crystal & case & functional & remark & result \\
\hline
In-doped 4H-SiC (P6₃mc, 3.0×10²¹ cm⁻³, 6.25% of Si sites substituted) & periodic neutral impurity centers of 3m symmetry, hexagonal site with a first shell of 4 C, pristine r2SCAN lattice vectors, non-SOC calculation & LAK on r2SCAN geometries & not checked against measurements; another form is close in energy, and other methods may prefer it; its carriers are neither clearly free nor bound; the valence band edge is ill-defined & shift on doping of the lowest level into which the valence band edge splits (majority spin) -0.303 eV; spectral weight of the lowest level into which the valence band edge splits (majority spin) 50 %; shift on doping of the second-lowest level into which the valence band edge splits (majority spin) 0.442 eV; spectral weight of the second-lowest level into which the valence band edge splits (majority spin) 42 % \\
Ge-doped 4H-SiC (P6₃mc, 3.0×10²¹ cm⁻³, 6.25% of C sites substituted) & periodic neutral impurity centers of 3m symmetry, hexagonal site with a first shell of 4 Si, pristine r2SCAN lattice vectors, non-SOC calculation & LAK on r2SCAN geometries & not checked against measurements; another form is close in energy, and other methods may prefer it; the valence band edge is ill-defined & shift on doping of the lowest level into which the valence band edge splits -0.324 eV; spectral weight of the lowest level into which the valence band edge splits 63 %; shift on doping of the second-lowest level into which the valence band edge splits 1.563 eV; spectral weight of the second-lowest level into which the valence band edge splits 29 % \\
C2/m β-Ga$_{2}$O$_{3}$ with 8.33% Ce-for-Ga substitution (3.2×10²¹ dopants per cm³) & charge-neutral periodic doping, site bonded to 6 oxygen atoms, cell fixed to the undoped r2SCAN lattice, no spin-orbit interaction & LAK on r2SCAN geometries & not checked against measurements; dopant states pin the Fermi level, so the carrier count is an estimate; the valence band edge is ill-defined & shift on doping of the lowest level into which the valence band edge splits (minority spin) -0.089 eV; spectral weight of the lowest level into which the valence band edge splits (minority spin) 51 %; shift on doping of the second-lowest level into which the valence band edge splits (minority spin) -0.045 eV; spectral weight of the second-lowest level into which the valence band edge splits (minority spin) 27 % \\
As-doped 4H-SiC (P6₃mc, 1.3×10²¹ cm⁻³, 2.78% of C sites substituted) & periodic neutral impurity centers of 3m symmetry, hexagonal site with a first shell of 4 Si, pristine r2SCAN lattice vectors, non-SOC calculation & LAK on r2SCAN geometries & not checked against measurements; another form is close in energy, and other methods may prefer it & shift on doping of the lowest level into which the valence band edge splits -0.434 eV; spectral weight of the lowest level into which the valence band edge splits 13 %; shift on doping of the second-lowest level into which the valence band edge splits 0.103 eV; spectral weight of the second-lowest level into which the valence band edge splits 84 % \\
P-4m2 phase of Si$_{3}$Ge with indium substituted for 2.08% of its silicon atoms (7.5×10²⁰ dopants per cm³) & ordered alloy, periodic array of neutral dopants, site beside 2 Si and 2 Ge, at the undoped r2SCAN lattice, site symmetry mm2, no spin-orbit coupling & HSE06 on r2SCAN geometries & not checked against measurements; another form is close in energy, and other methods may prefer it & shift on doping of the lowest level into which the valence band edge splits 0.170 eV; spectral weight of the lowest level into which the valence band edge splits 46 %; shift on doping of the second-lowest level into which the valence band edge splits 0.231 eV; spectral weight of the second-lowest level into which the valence band edge splits 43 % \\
3C-SiC crystal (F-43m) with 1.8×10²¹ indium atoms per cubic centimeter incorporated on 3.7% of its carbon sites & neutral dopants in a periodic supercell, undoped r2SCAN lattice parameters, without SOC & DFT-r2SCAN & not checked against measurements & shift on doping of the lowest level into which the valence band edge splits (majority spin) -0.256 eV; spectral weight of the lowest level into which the valence band edge splits (majority spin) 79 %; shift on doping of the second-lowest level into which the valence band edge splits (majority spin) 2.025 eV; spectral weight of the second-lowest level into which the valence band edge splits (majority spin) 10 % \\
2H-MoSe$_{2}$:N (P63/mmc, 6.25% Se-site substitution, [N] = 2.0×10²¹ cm⁻³) & ordered uncharged dopants in a bulk layered crystal, r2SCAN+rVV10-optimized lattice of the undoped material, spin-orbit effects ignored & r2SCAN on r2SCAN+rVV10 geometries & not checked against measurements; its carriers are neither clearly free nor bound; the valence band edge is ill-defined & shift on doping of the lowest level into which the valence band edge splits -0.366 eV; spectral weight of the lowest level into which the valence band edge splits 56 %; shift on doping of the second-lowest level into which the valence band edge splits 1.043 eV; spectral weight of the second-lowest level into which the valence band edge splits 32 % \\
gallium-doped silicon (Fd-3m) with a substitutional dopant concentration of 9.2×10²⁰ cm⁻³ (1.85 at.%) & neutral dopants in a periodic supercell, undoped r2SCAN lattice parameters, without SOC & HSE06 on r2SCAN geometries & not checked against measurements & shift on doping of the lowest level into which the valence band edge splits -0.606 eV; spectral weight of the lowest level into which the valence band edge splits 10 %; shift on doping of the second-lowest level into which the valence band edge splits 0.212 eV; spectral weight of the second-lowest level into which the valence band edge splits 89 % \\
GaN (space group P63mc) doped with 1.2×10²¹ cm⁻³ Si (2.78% of the N sublattice) & neutral dopants in a periodic supercell, undoped r2SCAN lattice parameters, without SOC & HSE06 on r2SCAN geometries & not checked against measurements; the valence band edge is ill-defined & shift on doping of the lowest level into which the valence band edge splits (majority spin) -0.138 eV; spectral weight of the lowest level into which the valence band edge splits (majority spin) 75 %; shift on doping of the second-lowest level into which the valence band edge splits (majority spin) 1.055 eV; spectral weight of the second-lowest level into which the valence band edge splits (majority spin) 18 % \\
Si (Fd-3m) with In on 0.463% of the Si sites (2.3×10²⁰ cm⁻³) & periodic array of neutral dopants, at the undoped r2SCAN lattice, no spin-orbit coupling & TASK on r2SCAN geometries & not checked against measurements & shift on doping of the lowest level into which the valence band edge splits -0.376 eV; spectral weight of the lowest level into which the valence band edge splits 12 %; shift on doping of the second-lowest level into which the valence band edge splits 0.089 eV; spectral weight of the second-lowest level into which the valence band edge splits 87 % \\
GaN (space group P63mc) with 1.39% Ge occupancy of the Ga sites (6.1×10²⁰ Ge atoms per cm³) & neutral dopants in a periodic supercell, undoped r2SCAN lattice parameters, without SOC & LAK on r2SCAN geometries & not checked against measurements & shift on doping of the lowest level into which the valence band edge splits -0.342 eV; spectral weight of the lowest level into which the valence band edge splits 8 %; shift on doping of the second-lowest level into which the valence band edge splits -0.004 eV; spectral weight of the second-lowest level into which the valence band edge splits 91 % \\
3C-SiC (F-43m) at a substitutional Al doping level of 7.6×10²⁰/cm³ (1.56% of C sites) & neutral dopants in a periodic supercell, undoped r2SCAN lattice parameters, without SOC & LAK on r2SCAN geometries & not checked against measurements & shift on doping of the lowest level into which the valence band edge splits (majority spin) -0.118 eV; spectral weight of the lowest level into which the valence band edge splits (majority spin) 85 %; shift on doping of the second-lowest level into which the valence band edge splits (majority spin) 1.214 eV; spectral weight of the second-lowest level into which the valence band edge splits (majority spin) 11 % \\
ZnO (space group P63mc) doped with 2.6×10²¹ cm⁻³ Zr (6.25% of the Zn sublattice) & neutral dopants in a periodic supercell, undoped r2SCAN lattice parameters, without SOC & LAK on r2SCAN geometries & not checked against measurements & shift on doping of the lowest level into which the valence band edge splits -0.620 eV; spectral weight of the lowest level into which the valence band edge splits 9 %; shift on doping of the second-lowest level into which the valence band edge splits 0.046 eV; spectral weight of the second-lowest level into which the valence band edge splits 66 % \\
nitrogen-doped silicon (Fd-3m) with a substitutional dopant concentration of 3.9×10²⁰ cm⁻³ (0.781 at.%) & periodic doping, neutral charge state, lattice vectors held at pristine r2SCAN values, 3m symmetry at the dopant, SOC off & LAK on r2SCAN geometries & not checked against measurements; another form is close in energy, and other methods may prefer it & shift on doping of the lowest level into which the valence band edge splits (majority spin) -0.031 eV; spectral weight of the lowest level into which the valence band edge splits (majority spin) 63 %; shift on doping of the second-lowest level into which the valence band edge splits (majority spin) 0.064 eV; spectral weight of the second-lowest level into which the valence band edge splits (majority spin) 29 % \\
GaN (space group P63mc) doped with 1.2×10²¹ cm⁻³ Cd (2.78% of the Ga sublattice) & neutral dopants in a periodic supercell, undoped r2SCAN lattice parameters, without SOC & TASK on r2SCAN geometries & not checked against measurements; its carriers are neither clearly free nor bound; the valence band edge is ill-defined & shift on doping of the lowest level into which the valence band edge splits (minority spin) -0.189 eV; spectral weight of the lowest level into which the valence band edge splits (minority spin) 45 %; shift on doping of the second-lowest level into which the valence band edge splits (minority spin) 0.312 eV; spectral weight of the second-lowest level into which the valence band edge splits (minority spin) 52 % \\
H-doped In$_{2}$O$_{3}$ (Ia-3, 4.17% of O sites substituted, 1.9×10²¹ cm⁻³) & neutral dopants in a periodic supercell, undoped r2SCAN lattice parameters, without SOC & HSE06 on r2SCAN geometries & not checked against measurements & shift on doping of the lowest level into which the valence band edge splits -0.150 eV; spectral weight of the lowest level into which the valence band edge splits 9 %; shift on doping of the second-lowest level into which the valence band edge splits -0.087 eV; spectral weight of the second-lowest level into which the valence band edge splits 28 %; shift on doping of the third-lowest level into which the valence band edge splits -0.008 eV; spectral weight of the third-lowest level into which the valence band edge splits 57 % \\
C-doped InP (F-43m, 7.3×10²⁰ cm⁻³, 3.7% of In sites substituted) & periodic array of neutral dopants, at the undoped r2SCAN+rVV10 lattice, site symmetry 3m, no spin-orbit coupling & LAK on r2SCAN geometries & not checked against measurements; another form is close in energy, and other methods may prefer it & shift on doping of the lowest level into which the valence band edge splits (majority spin) -0.157 eV; spectral weight of the lowest level into which the valence band edge splits (majority spin) 8 %; shift on doping of the second-lowest level into which the valence band edge splits (majority spin) -0.014 eV; spectral weight of the second-lowest level into which the valence band edge splits (majority spin) 60 %; shift on doping of the third-lowest level into which the valence band edge splits (majority spin) 0.473 eV; spectral weight of the third-lowest level into which the valence band edge splits (majority spin) 17 % \\
Cd-doped GaAs (F-43m, 3.4×10²⁰ cm⁻³, 1.56% of Ga sites substituted) & neutral dopants in a periodic supercell, undoped r2SCAN lattice parameters, without SOC & DFT-r2SCAN & not checked against measurements & shift on doping of the lowest level into which the valence band edge splits -0.412 eV; spectral weight of the lowest level into which the valence band edge splits 7 %; shift on doping of the second-lowest level into which the valence band edge splits 0.073 eV; spectral weight of the second-lowest level into which the valence band edge splits 92 % \\
C2/m β-Ga$_{2}$O$_{3}$ with 8.33% La-for-Ga substitution (3.2×10²¹ dopants per cm³) & charge-neutral periodic doping, site bonded to 6 oxygen atoms, cell fixed to the undoped r2SCAN lattice, no spin-orbit interaction & HSE06 on r2SCAN geometries & not checked against measurements & shift on doping of the lowest level into which the valence band edge splits -0.063 eV; spectral weight of the lowest level into which the valence band edge splits 63 %; shift on doping of the second-lowest level into which the valence band edge splits 0.030 eV; spectral weight of the second-lowest level into which the valence band edge splits 10 % \\